Computed values

## AlN, H migration by the interstitial mechanism, wurtzite, charge -1
hybrid DFT (HSE06) results
remark: this method missed its lab check
activation energy for migration along [0 0 1]: 1.84 eV

## gallium sesquioxide, interstitial H (Hᵢ) diffusion, β-phase, 1+ charge state
CCSD(T) embedded in RPA+ results
remark: this method missed its lab check
activation energy for migration along [0 1 0]: 0.38 eV